tetragonal Ag1 Mg2 Pt1 Sb2 (space group No. 115) by PBEsol => DOS within ~0.4 eV of E$_{F}$ 0.246 states/eV per atom, VRH shear modulus G 36.28 GPa, modulus of elasticity (Hill average) 94.80 GPa, maximum zone-centre phonon frequency ω$_{max}$ of the modelled cell 254.0 cm-1, alloy formation enthalpy from the F-43m parent compounds MgPtSb and MgAgSb -11.06 meV per atom, polycrystalline Poisson's ratio ν (Hill average) 0.306
orthorhombic Cd1 Cu4 O6 Sr1 (space group No. 25) by v2-sregTM => DOS within ~0.4 eV of E$_{F}$ 0.295 states/eV per atom
La3Ti3Al2C2 (space group Fmmm) by PBEsol => DOS within ~0.4 eV of E$_{F}$ 0.905 states/eV per atom, VRH shear modulus G 49.25 GPa, modulus of elasticity (Hill average) 125.0 GPa, maximum zone-centre phonon frequency ω$_{max}$ of the modelled cell 515.9 cm-1, polycrystalline Poisson's ratio ν (Hill average) 0.269, longitudinal acoustic velocity (polycrystalline average) 5.451 km s⁻¹
BaPtSn3 (space group I4mm) by r²SCAN+SOC => DOS within ~0.4 eV of E$_{F}$ 0.321 states/eV per atom
monoclinic Ga2 In1 (space group No. 12) by PBEsol => DOS within ~0.4 eV of E$_{F}$ 0.413 states/eV per atom
trigonal C6 Nb1 Zr5 (space group No. 164), in the NbTi$_{5}$C$_{6}$ lattice by SG4 => DOS within ~0.4 eV of E$_{F}$ 0.205 states/eV per atom
tetragonal Pd2 Sc1 Zn3 (space group No. 99) by N12 => DOS within ~0.4 eV of E$_{F}$ 0.462 states/eV per atom
orthorhombic Ir1 Mn1 Rh1 Ta1 (space group No. 47) by PBEsol => DOS within ~0.4 eV of E$_{F}$ 0.784 states/eV per atom, spin polarization ratio near the Fermi energy -25.78 %, maximum zone-centre phonon frequency ω$_{max}$ of the modelled cell 245.6 cm-1, largest single-site spin moment (m$_{max}$) 2.200 μB, alloy formation enthalpy from the P4/mmm parent compounds TaMnIr$_{2}$ and TaMnRh$_{2}$ -2.954 meV per atom
LaAgPt2In2 (space group Cccm) by r²SCAN+SOC => DOS within ~0.4 eV of E$_{F}$ 0.584 states/eV per atom
orthorhombic Ag5 Au1 (space group No. 47) by LDA => DOS within ~0.4 eV of E$_{F}$ 0.263 states/eV per atom
tetragonal Ba1 Mn2 O1 P2 (space group No. 123) by PBEsol => DOS within ~0.4 eV of E$_{F}$ 0.675 states/eV per atom, VRH shear modulus G 48.08 GPa, modulus of elasticity (Hill average) 117.8 GPa, maximum zone-centre phonon frequency ω$_{max}$ of the modelled cell 410.7 cm-1, largest single-site spin moment (m$_{max}$) 2.527 μB, polycrystalline Poisson's ratio ν (Hill average) 0.226
AlB2-type hafnium diboride by HISS => DOS within ~0.4 eV of E$_{F}$ 0.084 states/eV per atom
tetragonal Ag1 Al3 Fe1 Mn1 (space group No. 139) by SCAN+rVV10 (remark: doubtful: the cell isn't fully relaxed) => DOS within ~0.4 eV of E$_{F}$ 0.398 states/eV per atom, spin polarization ratio near the Fermi energy -23.75 %, largest single-site spin moment (m$_{max}$) 3.193 μB
tetragonal Au2 Cd1 Cu1 Sc2 (space group No. 139) by BEEF-vdW => DOS within ~0.4 eV of E$_{F}$ 0.396 states/eV per atom
tetragonal Fe1 Nb5 (space group No. 123) by HSEsol => DOS within ~0.4 eV of E$_{F}$ 0.814 states/eV per atom, spin polarization ratio near the Fermi energy 7.82 %, largest single-site spin moment (m$_{max}$) 2.678 μB
NbCo2 (space group Immm) by LDA => DOS within ~0.4 eV of E$_{F}$ 1.359 states/eV per atom, spin polarization ratio near the Fermi energy -35.57 %, largest single-site spin moment (m$_{max}$) 0.822 μB
monoclinic Au2 Ge3 Mg2 Si1 Sr2 (space group No. 5) by r2SCAN => DOS within ~0.4 eV of E$_{F}$ 0.226 states/eV per atom, maximum zone-centre phonon frequency ω$_{max}$ of the modelled cell 345.3 cm-1, alloy formation enthalpy from the I-4m2 parent compounds SrMgAuSi$_{2}$ and SrMgAuGe$_{2}$ -2.181 meV per atom
TaMoN2 (space group P-6) by MS0 => DOS within ~0.4 eV of E$_{F}$ 0.438 states/eV per atom
monoclinic C2 N1 Y2 Zr1 (space group No. 12) by LDA => DOS within ~0.4 eV of E$_{F}$ 0.422 states/eV per atom
rhombohedral N6 Ta3 Ti1 V2 (space group No. 155) by r²SCAN+SOC => DOS within ~0.4 eV of E$_{F}$ 0.336 states/eV per atom
orthorhombic Ba8 P1 Sb3 (space group No. 38) by TM (remark: doubtful) => DOS within ~0.4 eV of E$_{F}$ 0.628 states/eV per atom
trigonal S1 Se7 Ti1 Zr3 (space group No. 156), (0001) plane strained biaxially by +0.5% by LDA => DOS within ~0.4 eV of E$_{F}$ 0.256 states/eV per atom, strain energy E$_{s}$ 0.459 meV per atom, average in-plane normal stress (+ tensile, − compressive) 0.677 GPa
Zr3PdPt2Zn3In3 (space group Imm2) by vdW-DF2 => DOS within ~0.4 eV of E$_{F}$ 0.440 states/eV per atom
trigonal Al9 Mo1 Rh1 W1 (space group No. 149) by HSE06 => DOS within ~0.4 eV of E$_{F}$ 0.245 states/eV per atom